{"compound": "Pd12AuIn3", "space_group": "P4/mmm", "method": "PET-OMat-S (machine-learned potential)", "incompressibility [GPa]": 144}
{"compound": "WO₃", "space_group": "P4̄2₁m", "system": "uniaxial strain ∥ [001]: -0.8%", "method": "PBEsol", "E_strained − E_unstrained [meV atom⁻¹]": 0.448, "uniaxial normal stress (compression negative) [GPa]": -1.041}
{"compound": "Mo₃W₄", "space_group": "R3̄m", "method": "r2SCAN+SOC", "cell volume per atom [A^3/atom]": 15.8}
{"compound": "MoZrSi", "space_group": "Pnma", "method": "PBEsol", "formation energy per atom [eV/atom]": -0.78}